Within ωB97M-V//ωB97X-D3(BJ), the gas-phase dissociation CoH(chd)⁻ → Co(chd)⁻ + H (chd: 1,3-cyclohexadiene) (remark: not checked against measurements; a ground state's spin is unsure) is found to have a ΔE$_{diss}$(0 K) of 3.35 eV.